Simulation summary

With PBEsol on HSE06 bands with spin–orbit coupling, we obtain for aluminum monoxycarbide (No. 122) a 300 K electron mobility averaged over x, y and z of 379.9 cm² V⁻¹ s⁻¹, a μ_n (⊥ c, T = 300 K) of 388.0 cm² V⁻¹ s⁻¹, a c-axis electron mobility at 300 K of 363.7 cm² V⁻¹ s⁻¹, a hole mobility μ_h at 300 K (averaged over directions) of 25.62 cm² V⁻¹ s⁻¹, a hole mobility in the ab plane at 300 K of 21.80 cm² V⁻¹ s⁻¹ and a μ_h,c (300 K) of 33.27 cm² V⁻¹ s⁻¹.